Simulation summary

| crystal | space group | system | theory | result |
|---|---|---|---|---|
| MgGa₂SiN₄ | I4̄2m | at 9 GPa | PET-OMat-S (machine-learned potential) | atomic volume 11 Å^3/atom |
| defect chalcopyrite CdGa2Te4 | I-4 | - | revPBE0 | computed smallest valence-to-conduction band gap at the same k-point 2.596 eV |
| Al₃Ga₂Sb₂As₃ | Cm | +0.5% biaxial strain in the (001) plane | PET-OMAD-S (machine-learned potential) | lowest optical phonon frequency at Γ (imaginary shown as negative) 52.66 cm⁻¹ |
| Li2PbGeSe3S | Cm | - | MS0 | computed band gap E_g 2.1 eV |